Simulation summary

According to r²SCAN+rVV10, epitaxial Fe strained to the in-plane lattice of Ru(0001) has a min(ε1, ε2) of the film vs its own bcc (110), tensile positive of -5.5 %, an upper principal value of the misfit strain tensor, reference own bcc (110) (tension positive) of 15.7 % and a biaxial misfit strain relative to fcc (111) at equal atomic volume (tensile positive) of 6.0 %.
According to r²SCAN+rVV10, pseudomorphic Pd on Nb(110) has a lower principal misfit strain (positive if stretched) (against its own fcc (111)) of -2.2 %, a higher principal misfit strain (positive if stretched) (against its own fcc (111)) of 19.7 % and an εxx = εyy relative to bcc (110) at equal atomic volume (positive = tension) of 6.7 %.